Computed values

hydroxylated α-Al2O3(0001) surface with 15.3 bridging OH groups per nm², F atom (bonded to W) of intact adsorbed WF6, θ = 0.73 nm⁻²; r2SCAN ΔSCF on r2SCAN+rVV10 geometries (remark: its lab check passed, but had no case like this; a bond of the surface opens; less sure, as electrons probably drifted into a level that the hole pulls down); EB(F 1s) (adsorbate-free surface E_vac = 0, calibrated to one experimental line): 690.00 eV
hydroxylated monoclinic HfO2(-111), with 2.3 terminal OH and 2.3 bridging OH per nm², F atom (bonded to Si, and to Hf of the surface; one of 2 alike) of intact adsorbed SiF4, coverage 0.76 per nm²; r2SCAN ΔSCF on r2SCAN+rVV10 geometries (remark: its lab check passed, but had no case like this); EB(F 1s) (adsorbate-free surface E_vac = 0, calibrated to one experimental line): 690.75 eV
NH2/NH-terminated β-Si3N4(0001) with 6.0 NH2 nm⁻² and 6.0 NH nm⁻², F atom (in F5W; bonded to W; F-W 1.92 Å) of the adsorbed product of the step N-H* + WF6 → N-WF5* + HF, θ = 0.67 nm⁻²; PBEsol ΔSCF on r2SCAN+rVV10 geometries (remark: its lab check passed, but had no case like this; the product may have lower forms; less sure, as electrons probably drifted into a level that the hole pulls down); EB(F 1s) (adsorbate-free surface E_vac = 0, calibrated to one experimental line): 687.30 eV
dehydrated amorphous SiO2 with strained, exposed Si sites and 1.4 free OH/nm², F atom (in F5W; bonded to W; one of 5 alike) of reacted WF6 (split into F5W (on O) and F (on Si)), θ = 0.69 nm⁻²; r2SCAN ΔSCF on r2SCAN+rVV10 geometries (remark: its lab check passed, but had no case like this; one small patch, and a learned potential made the glass; the surface is metastable, as it has a lower form; other products may be lower; less sure, as electrons probably drifted into a level that the hole pulls down); EB(F 1s) (adsorbate-free surface E_vac = 0, calibrated to one experimental line): 692.02 eV
Cl-covered Si(100)-p(2×1) with all dimers doubly occupied (one Cl per dimer Si), F atom (bonded to Si of the surface; F-surface Si 1.58 Å; one of 2 alike) of reacted NF3 (split into N (on Si) and 3 × F (on Si)), θ = 0.85 nm⁻²; r2SCAN ΔSCF on r2SCAN+rVV10 geometries (remark: other products may be lower); EB(F 1s) (adsorbate-free surface E_vac = 0, calibrated to one experimental line): 691.83 eV
adsorbate-free Co (0001) facet, F atom (bonded to 3 Co of the surface; one of 2 alike) of reacted SF6 (split into F4S (on Co) and 2 × F (on Co)), θ = 1.19 nm⁻²; RPBE ΔSCF on r2SCAN+rVV10 geometries (remark: its lab check passed, but had no case like this; other products may be lower); F 1s BE (vs. EF, one-point calibration to experiment): 683.77 eV
adsorbate-free Ir (111) facet, F atom (bonded to N; one of 3 alike) of intact adsorbed NF3, θ = 0.98 nm⁻²; r2SCAN ΔSCF on r2SCAN+rVV10 geometries (remark: its lab check passed, but had no case like this; at best metastable, as a reacted form is lower); F 1s BE (vs. EF, one-point calibration to experiment): 685.70 eV
Mo(110), with half a layer of O in threefold hollows (2×1), F atom (bonded to 3 Mo of the surface) of reacted SiF4 (split into F3Si (on O) and F (on Mo)), coverage 0.89 per nm²; RPBE ΔSCF on r2SCAN+rVV10 geometries (remark: its lab check passed, but had no case like this; other products may be lower); F 1s BE (vs. EF, one-point calibration to experiment): 684.31 eV
pristine RuAl (110) facet, F atom (bonded to Al and Ru of the surface; one of 2 alike) of reacted NF3 (split into N (on Al and Ru) and 3 × F (on Al and Ru)), θ = 1.00 nm⁻²; PBEsol ΔSCF on r2SCAN+rVV10 geometries (remark: its lab check passed, but had no case like this; other products may be lower); F 1s BE (vs. EF, one-point calibration to experiment): 684.11 eV
adsorbate-free Ru (0001) facet, F atom (bonded to Mo) of intact adsorbed MoF6, θ = 0.99 nm⁻²; PBEsol ΔSCF on r2SCAN+rVV10 geometries (remark: its lab check passed, but had no case like this; at best metastable, as a reacted form is lower); F 1s BE (vs. EF, one-point calibration to experiment): 682.98 eV
clean NiSi(010) (Pnma setting, b the shortest axis), F atom (in C4F5; bonded to C; F-C 1.40 Å) of reacted hexafluorobutadiene (split into C4F5 (on Ni and Si) and F (on Si)), θ = 0.89 nm⁻²; RPBE ΔSCF on r2SCAN+rVV10 geometries (remark: its lab check passed, but had no case like this; the thin slab distorts; the surface is metastable, as it has a lower form; other products may be lower); F 1s BE (vs. EF, one-point calibration to experiment): 684.99 eV
a-InGaZnO4 functionalized with OH at 6.9 groups/nm², F atom (in F6Mo; bonded to Mo, and to In of the surface; one of 2 alike) of reacted MoF6 (turned into F6MoO (with O from the slab, on In and Zn)), θ = 0.86 nm⁻²; r2SCAN ΔSCF on r2SCAN+rVV10 geometries (remark: its lab check passed, but had no case like this; one small patch, and a learned potential made the glass; the surface is metastable, as it has a lower form; other products may be lower); EB(F 1s) (adsorbate-free surface E_vac = 0, calibrated to one experimental line): 689.69 eV
hydroxylated m-ZrO2(-111) slab with 4.5 bridge-bonded OH per nm² of surface, F atom (in C5HF6O2; bonded to C; one of 6 alike) of reacted hexafluoroacetylacetone (enol) (split into C5HF6O2 (on Zr) and H (on O)), θ = 0.75 nm⁻²; r2SCAN ΔSCF on r2SCAN+rVV10 geometries (remark: its lab check passed, but had no case like this; other products may be lower); EB(F 1s) (adsorbate-free surface E_vac = 0, calibrated to one experimental line): 693.29 eV
amorphous Al2O3 on amorphous InGaZn4O7, added F atom (bonded to 2 Al at 1.75 to 1.96 Å with an angle of 100°; 1.8 Å into the amorphous Al2O3 from the interface) at an O vacancy with added 2 F (charge 0; 0.9 Å into the amorphous Al2O3 from the interface) in a stack; r2SCAN ΔSCF on HSE06 geometries (remark: atoms' shifts narrowly missed their lab check; one small model of the interface); F 1s photoelectron binding energy Eb (from the a-InGaZn4O7 valence-band top, scale anchored to one experimental line): 684.22 eV
bare C54-TiSi2(001), F atom (bonded to W; F-W 1.95 Å; one of 2 alike) of intact adsorbed WF6, coverage 0.64 per nm²; PBEsol ΔSCF on r2SCAN+rVV10 geometries (remark: its lab check passed, but had no case like this; the thin slab distorts; the surface is metastable, as it has a lower form; at best metastable, as a reacted form is lower); F 1s BE (vs. EF, one-point calibration to experiment): 683.59 eV
amorphous HfO2 between TiN(001) electrodes with 5.2 more O per nm², added F atom (bonded to 1 Ti at 1.92 Å and 1 Hf at 2.61 Å with an angle of 129°; 1.9 Å into the amorphous HfO2 from the electrode's outer plane) at F on O's site (1.9 Å into the amorphous HfO2 from the electrode's outer plane) in a stack; r2SCAN ΔSCF (remark: atoms' shifts narrowly missed their lab check; one small model of the interface; the stack has a lower, rebuilt form; the oxide's binding energies are probably too high); F 1s BE (vs. EF, calibrated to one measured line): 684.06 eV
adsorbate-free Cu (111) facet, F atom (bonded to 3 Cu of the surface; one of 3 alike) of reacted BrF3 (split into Br (on Cu) and 3 × F (on Cu)), θ = 1.14 nm⁻²; PBEsol ΔSCF on r2SCAN+rVV10 geometries (remark: its lab check passed, but had no case like this; other products may be lower); F 1s BE (vs. EF, one-point calibration to experiment): 683.14 eV
amorphous InGaZnO4 with an amorphous SiO2 overlayer (model #2), added F atom (bonded to 1 Ga at 1.92 Å and 1 In at 2.24 Å with an angle of 125°; 1.6 Å into the amorphous InGaZnO4 from the interface) at an O vacancy with added 2 F (charge 0; 2.9 Å into the amorphous InGaZnO4 from the interface) in a stack; HSE06 ΔSCF (remark: atoms' shifts narrowly missed their lab check; one small model of the interface; includes a wider rearrangement of the stack); F 1s photoelectron binding energy Eb (from the a-InGaZnO4 valence-band top, scale anchored to one experimental line): 682.72 eV
adsorbate-free Rh (111) facet, F atom (bonded to Mo; F-Mo 1.85 Å) of intact adsorbed MoF6, θ = 1.01 nm⁻²; RPBE ΔSCF on r2SCAN+rVV10 geometries (remark: its lab check passed, but had no case like this); F 1s BE (vs. EF, one-point calibration to experiment): 683.42 eV
pristine AlN (10-10) facet, F atom (bonded to Al of the surface) of reacted CF2 (split into CF (on Al and N) and F (on Al)), θ = 1.08 nm⁻²; HSE06 ΔSCF on r2SCAN+rVV10 geometries (remark: its lab check passed, but had no case like this; other products may be lower); EB(F 1s) (adsorbate-free surface E_vac = 0, calibrated to one experimental line): 689.00 eV
SiO2 on (001)-oriented Si, added F atom (bonded to 1 Si at 1.59 Å; at the interface) at a Si dangling bond (backed by two Si and one O) with added F (charge 0; 0.7 Å into the Si from the interface) in a stack; PBEsol ΔSCF on HSE06 geometries (remark: atoms' shifts narrowly missed their lab check; one small model of the interface); F 1s BE (vs. Si VBM, calibrated to one measured peak): 685.69 eV
SiO2/4H-SiC(11-20), added F atom (bonded to 1 Si at 1.59 Å; 0.5 Å into the amorphous SiO2 from the interface) at a Si dangling bond (backed by three C) with added F (charge 0; 0.2 Å into the 4H-SiC from the interface) in a stack; HSE06 ΔSCF (remark: atoms' shifts narrowly missed their lab check; one small model of the interface); BE(F 1s) from the valence-band edge EV of 4H-SiC after calibration against a single measured line: 683.94 eV